Within revPBE+D3(BJ), SiAl6 in C2/m, no. 12 (on the lattice of GaAl6) (remark: doubtful: the k-mesh, or the interpolation on it, may be too coarse) is found to have an average DOS within approximately ±0.2 eV of the Fermi level of 0.397 states/eV per atom.
Within DFT (r2SCAN), ordered Hf0.25Zr0.5Ti0.25N in P2/m, no. 10 (+3.6% biaxial strain in the (001) plane) is found to have an average DOS within approximately ±0.2 eV of the Fermi level of 0.373 states/eV per atom, an energy relative to the unstrained structure of 39.84 meV atom⁻¹ and a ⟨σ∥⟩ (tension positive) of 15.58 GPa.